Calculated properties

Q: What does r2SCAN give for Sc on Si's site in 3C-SiC (F-43m) (in its lowest form at each charge) (remark: not checked against measurements)?
A: The lowest principal value of the elastic dipole (positive if it expands the crystal) (charge 0) is 12.9 eV, the middle principal value of the elastic dipole (positive if it expands the crystal) (charge 0) is 13.5 eV and the highest principal value of the elastic dipole (positive if it expands the crystal) (charge 0) is 13.5 eV.